We ran BLYP on a neutral vacancy on the bismuth sublattice (V<sub>Bi</sub>) (5-fold site) in a sheet of bismuth telluride (30-atom cell) and found that its net μ<sub>spin</sub> per cell is 1 Bohr magnetons and its maximum atom-resolved spin moment is 0.450 Bohr magnetons.

We ran LDA on a thallium dopant on a cadmium site (Tl<sub>Cd</sub>) in a sheet of cadmium bromide (1 in 12) (remark: doubtful: the moment doesn't fit the electron count, so bands are partly filled on this k-mesh) and found that its net μ<sub>spin</sub> per cell is 0.891 Bohr magnetons and its maximum atom-resolved spin moment is 0.232 Bohr magnetons.

When an iron dopant on a germanium site (Fe<sub>Ge</sub>) (3-fold site) in ZrGe<sub>2</sub>N<sub>4</sub> (R3m, rhombohedral) (1 in 8) is calculated with HLE17, the net μ<sub>spin</sub> per cell is 4 Bohr magnetons and the maximum atom-resolved spin moment is 3.430 Bohr magnetons.

When a neutral vacancy on the zinc sublattice (V<sub>Zn</sub>) in MgZnS<sub>2</sub> (P-4m2, tetragonal) (under +1.5% of biaxial strain in the (001) plane, 32-atom cell) is calculated with GAM, the net μ<sub>spin</sub> per cell is 2 Bohr magnetons and the maximum atom-resolved spin moment is 0.251 Bohr magnetons.

We ran r2SCAN+D3(BJ)-ATM on a niobium dopant on a zirconium site (Nb<sub>Zr</sub>) (next to 6 S) in Zr<sub>2</sub>Sn<sub>3</sub>S<sub>7</sub>Se<sub>3</sub> (P1, triclinic) (1 in 4) and found that its net μ<sub>spin</sub> per cell is 1 Bohr magnetons and its maximum atom-resolved spin moment is 0.466 Bohr magnetons.

When a tin dopant on an antimony site (Sn<sub>Sb</sub>) in FrNa<sub>2</sub>SbS<sub>4</sub> (I-42m, tetragonal) (1 in 4) is calculated with PBEsol, the net μ<sub>spin</sub> per cell is 1 Bohr magnetons and the maximum atom-resolved spin moment is 0.153 Bohr magnetons.

When a sulfur dopant on a nitrogen site (S<sub>N</sub>) (3-fold site) in SrN<sub>6</sub> (Fddd, orthorhombic) (1 in 36) is calculated with WC, the net μ<sub>spin</sub> per cell is 1 Bohr magnetons and the maximum atom-resolved spin moment is 0.145 Bohr magnetons.

When a vanadium dopant on a titanium site in BaAg<sub>2</sub>TiF<sub>8</sub> (P2/m, monoclinic) (1 in 4) is calculated with WC, the net μ<sub>spin</sub> per cell is 1 Bohr magnetons and the maximum atom-resolved spin moment is 0.950 Bohr magnetons.